Simulation summary

amorphous InGaZnO4 (cooled at 270 K/ps), In atom (neighbours O at 2.13, 2.15, 2.19 and 2.21 Å; nearest metal Zn at 3.01 Å; 1.92 Å from the defect) with the most spin in its sphere at an O vacancy (charge +1; the missing O was bonded to 1 In and 2 Zn; nearest metals Zn at 1.7 Å, In at 1.9 Å, Zn at 2.3 Å, In at 3.3 Å and Zn at 3.3 Å) / HSE06 on r²SCAN geometries (remark: not checked against measurements; a learned potential made the glass; it may ionize in a larger cell; this method's Ga and In couplings were 30 to 70% too small in two measured radicals; the isotropic part lacks core polarization; this form is never the stable one in HSE06) / ¹¹⁵In hyperfine tensor average (Axx + Ayy + Azz)/3 4252 MHz / smallest-magnitude principal value of the ¹¹⁵In hyperfine tensor 4166 MHz / intermediate-magnitude principal value of the ¹¹⁵In hyperfine tensor 4173 MHz / ¹¹⁵In A-tensor principal value (largest by absolute value) 4417 MHz